PET-OMat-S (machine-learned potential) gives Mg₃Y₃RhSi₂ in P-62m a bulk modulus K of 74 GPa.

PBEsol gives BaLaPt₂Bi₂ in P-3m1 a bulk modulus K of 64 GPa.

PET-MAD-S 1.6 (machine-learned potential) predicts that Y₃Lu₃Ru₄In₂ in I4/mmm has a bulk modulus K of 89 GPa.

PBEsol predicts that Cs₂NaCdF₆ in Fm-3m has a bulk modulus K of 37 GPa.

Stillinger-Weber (force field) predicts that Hg5S4Te in I-4m2 has a bulk modulus K of 61 GPa.

HSE06 gives YPdAgGe₂ in I-4m2 a bulk modulus K of 109 GPa.

LDA gives Bi₂Ir in Fm-3m a bulk modulus K of 120 GPa.

SevenNet-l3i5 (machine-learned potential) gives TiNbRh₄Al₂ in Pmm2 a bulk modulus K of 166 GPa.